Calculated properties

At the ωB97M-V//r2SCAN+rVV10 level, the etch reaction PbF2(s) + 2 HBr(g) → PbBr2(g) + 2 HF(g) of PbF2 bulk in Fm-3m (remark: only r2SCAN+rVV10 has a lab check's verdict) shows an overall reaction energy per atom removed of 1.31 eV.

According to DD-r2SCAN + one-dimensional multiphonon theory with HSE06 coupling, a vacancy of Si next to interstitial O in zinc-blende SiGe in F-43m (an ordered alloy, net spin 0 μB at charge 0 and 1 μB at charge -1) (remark: the same atoms are lower as another defect; from an extrapolated curve; other routes probably dominate; such values missed their lab check badly, and real capture can be far faster) has a direct multiphonon capture cross-section at 300 K (electron capture at charge 0) of 2.8e-22 cm².

According to G0W0@ωB97X-D3(BJ)//ωB97X-D3(BJ), gaseous tBuCHO (name: 2,2-dimethylpropanal) has a binding energy of occupied level 7 (counted from the highest, with levels of like energy grouped) of 15.2 eV, a binding energy of occupied level 8 (counted from the highest, with levels of like energy grouped) of 15.7 eV, a binding energy of occupied level 9 (counted from the highest, with levels of like energy grouped) of 16.0 eV, a binding energy of occupied level 10 (counted from the highest, with levels of like energy grouped) of 16.5 eV and a binding energy of occupied level 11 (counted from the highest, with levels of like energy grouped) of 18.3 eV.

According to RPBE, Mg_4 on F-terminated TiN(111), F filling every site of the next N layer (lowest form found, unreacted with the surface) (remark: the same calculation in r2SCAN+rVV10 missed its lab check; a cluster changed between flat and heaped in this method; an idealized termination) has a binding energy per atom against isolated adatoms (positive if bound) of 0.32 eV, an energy to detach one atom as an isolated adatom of 0.37 eV, an energy per atom relative to the bulk metal of 0.99 eV, a binding energy per atom against free atoms (positive if bound) of 0.34 eV and an energy to split into adsorbed clusters of 2 and 2 atoms of 0.50 eV.

At the PW6B95-D3(BJ)//ωB97X-D3(BJ) level, the reactant complex (RC) of the protolysis ScCl3(g) + HBr(g) → ScBrCl2(g) + HCl(g) (singlet) (remark: not checked against measurements) shows an enthalpy at 298 K relative to the separated reactants of -54.5 kJ/mol.

At the HISS level, Cl on O's site in cubic Y2O3 in Ia-3 (net spin 1 μB at charge 0 and 2 μB at charge -1) (remark: such values missed their lab check) shows a relaxation energy (charge 0, from the geometry of charge -1) of 1.41 eV, a Huang Rhys factor (charge 0, from the geometry of charge -1) of 36, an effective phonon energy (charge 0, along the 0/-1 configuration coordinate) of 34 meV and an effective phonon energy (charge -1, along the 0/-1 configuration coordinate) of 35 meV.

At the HSE06-D3(BJ)//r2SCAN+rVV10 level, the reaction Si-H* + AlMe3 → Si-Me* + AlHMe2 (ligand's swap with surface hydrogen) on Si(100)-(2×1), with one H on each dimer atom (1.18 nm² cell) (remark: not checked against measurements) shows an activation barrier (from the adsorbed state) of 0.92 eV, a transition-state energy (relative to the separated reactants) of 0.31 eV, a reverse barrier (from the adsorbed products) of 0.99 eV and an overall barrier (largest rise from any state to a later one, desorption included) of 0.92 eV.

According to r2SCAN+rVV10//rev-vdW-DF2, CCCHCC on Al/Co-terminated CoAl(110) with 14.3 preadsorbed Al atoms/nm² (0.91 nm² cell) (remark: the same calculation in rev-vdW-DF2 missed its lab check on clean surfaces; the surface itself rearranges; the slab's lower magnetic state isn't used) has a formation energy (against CH4(g) and H2(g)) of 8.98 eV and a change in adsorption energy from the clean surface (positive if weaker) of 1.50 eV.

At the DFT (r2SCAN) level, Pt at the Σ13 (510)[001] STGB in bcc Mo (one solute atom per 0.76 nm²) (remark: not checked against measurements) shows a free-surface segregation energy from a substitutional site in bulk Mo (negative if bound) (solute at its most stable site on either fracture surface) of -2.09 eV.

According to r2SCAN+rVV10, wurtzite BeO doped with 41.7% Mg on the cation sites (stress-free, one quasi-random Be28Mg20O48 cell, lowest unconstrained path found for polarization reversal in 48 formula units) (remark: the saddle is unconfirmed) has a volume per cation site (at the transition state) of 17.76 Å³, a c/a ratio (at the transition state) of 1.596 and a theoretical band gap (at the transition state) of 5.05 eV.

According to LC-ωPBE-D3(BJ)/SMD//B3LYP-D4, the aqueous cleavage of the Si-O bond of Si(CH2CH2CF3)(CH3)2-OSiH3 (a cluster model of a silylated oxide or low-k film) by water (3 further explicit waters, in pure water, associative path) (remark: this method missed its lab check; the change with temperature is unreliable) has a log10 of the Eyring rate per bond in s⁻¹ (80 °C, in pure water) of -11.1 and a log10 of the Eyring rate per bond in s⁻¹ (160 °C, in pure water) of -8.4.

According to LAK on r2SCAN geometries, a Ga atom (bonded to 5 O at 1.87 to 2.01 Å) in amorphous In-Ga-Zn oxide (In:Ga:Zn = 3:2:1) (defect-free, quenched sample 8) (remark: such values missed their lab check; a learned potential made the glass) has a quadrupole coupling C_Q of ⁷¹Ga of -7.6 MHz.

At the HSE06 ΔSCF on r2SCAN+rVV10 geometries level, a C atom (in CO; bonded to O, and to O and C of the surface) of reacted CO (turned into C2H3O (with CH3 from the slab, on O)) on α-cristobalite SiO2(101) with 4.9 OCH3 per nm² (coverage 0.61 per nm²) (remark: not checked against measurements; other products may be lower; less sure, as electrons probably drifted into a level that the hole pulls down) shows a core-level C 1s binding-energy shift (relative to C bonded to O in gaseous CO) of -2.50 eV.

According to hybrid DFT (HSE06), technetium on the indium site (Tc_In) in c-In2O3 (charge +2, spin 1, on the In site with 6 O at a mean 2.19 Å, about C2 symmetry, nucleus: In with 6 O at 2.12 to 2.31 Å, 3.38 Å from the atom with the most spin, mean of 2 alike) (remark: the isotropic part lacks core polarization) has an isotropic ¹¹⁵In hyperfine coupling a of 64.6 MHz and an axial ¹¹⁵In hyperfine coupling b (A∥ = a + 2b) of 2.79 MHz.

According to optB88-vdW//rev-vdW-DF2, RuCl adsorbed on Al/Ru-terminated RuAl(110) (remark: the same calculation in rev-vdW-DF2 missed its lab check) has a formation energy (against Ru(s), HCl(g) and H2(g)) of -0.26 eV.

At the HSE06 on r2SCAN+rVV10 geometries level, an SnS-type monolayer of SnGeSeTe (Ge and Te above, Sn and Se below) (relaxed from a polar start) (remark: not checked against measurements) shows a theoretical band gap of 1.21 eV.

According to ωB97M-V/C-PCM//B3LYP-D4, Si–O bond cleavage in Si(OH)3-OSi(OH)2F (a cluster model of SiO2) by HF in aqueous solution (3 further explicit waters, etchant at 1 mol/L, associative path) (remark: this method missed its lab check) has a Gibbs energy of the product complex relative to the separated reactants (25 °C) of 4.4 kJ/mol.

According to BEEF-vdW on rescaled rev-vdW-DF2 geometries, Ir in place of one Cu atom 1.2 Å below the Cu(110) surface (remark: the same calculation in rev-vdW-DF2 missed its lab check on pure metals) has a substitution energy (Ir taken from solid Ir, Cu returned to solid Cu) of 0.31 eV and a segregation energy (from the like site 3.7 Å deep, negative if this site is favored) of 0.11 eV.

At the RPBE on rescaled r2SCAN geometries (VASP) level, Mg_Sc at the (111) APB in Al3Sc in Pm-3m, no. 221 (with a shift of 1/2[1-10], relative to its site in the bulk) (remark: not checked against measurements; the reference site may not be converged) shows a site energy (1.2 Å from the fault's middle, beside 11 Al and 1 Sc) of -0.429 eV and a site energy (3.5 Å from the fault's middle, beside 12 Al) of -0.157 eV.

At the transition-state theory with Eckart tunneling on PBE0-D3(BJ)//ωB97X-D3(BJ) level, Co(CH2CHCH2)(CO)3 + Al(C2H5)3 → Co(C2H5)(CO)3 + Al(CH2CHCH2)(C2H5)2 (gas-phase ligand exchange) (remark: not checked against measurements; a lower saddle may exist) shows a log10 of the rate constant in cm³ molecule⁻¹ s⁻¹ (100 °C, high-pressure limit) of -24.6, a log10 of the rate constant in cm³ molecule⁻¹ s⁻¹ (200 °C, high-pressure limit) of -22.9, a log10 of the rate constant in cm³ molecule⁻¹ s⁻¹ (300 °C, high-pressure limit) of -21.7 and a log10 of the rate constant in cm³ molecule⁻¹ s⁻¹ (400 °C, high-pressure limit) of -20.9.

According to hybrid DFT (HSE06), a complex of nitrogen on the oxygen site and nitrogen on the oxygen site (N_O–N_O) in monoclinic HfO2 (on the O site with 4 Hf neighbours at a mean 2.20 Å and the O site with 4 Hf neighbours at a mean 2.20 Å, net spin 0 μB at charge 0 and 1 μB at charge -1, in a metastable form at charge 0) (remark: one charge is never the lowest (negative U); a lower electronic state was found; the host also self-traps holes; such energies were too low in their lab check) has a vertical emission energy if radiative (hole capture at charge -1) of 0.42 eV.

According to ωB97M-V/SMD//B3LYP-D4, the H3O⁺-assisted aqueous hydrolysis of the Ti-O bond in the Ti silicate cluster Ti(OSiH3)2(OH)-OSiH3 (3 further explicit waters, etchant at 1 mol/L, hydrolysis) (remark: this method missed its lab check; includes the metal's uptake of water; the metal may hold too few waters; forms with a further bridge, which can be much lower, were left out) has a Gibbs energy of the reactant complex relative to the separated reactants (25 °C) of -6.5 kJ/mol, a Gibbs energy of the transition state relative to the separated reactants (Ti-O breaks, 25 °C) of 50.7 kJ/mol and a Gibbs energy of the product complex relative to the separated reactants (25 °C) of 24.6 kJ/mol.

According to r2SCAN with semicore states, the 48 Ga atoms in amorphous GaZnO_x (Ga/Zn = 2/1) (defect-free, quenched sample 3) (remark: such values missed their lab check; a learned potential made the glass) has a mean size of the quadrupole coupling C_Q of ⁷¹Ga (over all) of 16.4 MHz, a mean size of the quadrupole coupling C_Q of ⁷¹Ga (over the 37 bonded to 4 O) of 16.4 MHz and a mean size of the quadrupole coupling C_Q of ⁷¹Ga (over the 11 bonded to 5 O) of 16.3 MHz.

At the DFT (r2SCAN) level, an O atom (bonded to 2 In and 2 Zn; 2.92 Å from the defect) at interstitial H (charge +1; as a hydroxyl; nearest metals Zn at 2.4 Å, Zn at 2.4 Å, Zn at 2.5 Å, Zn at 2.6 Å and In at 2.6 Å) in amorphous InZnO_x (In/Zn = 1/2) (remark: such values missed their lab check; a learned potential made the glass; the sign means little, as η is near 1) shows a quadrupole coupling C_Q of ¹⁷O of -2.65 MHz and a field-gradient asymmetry η of 0.93.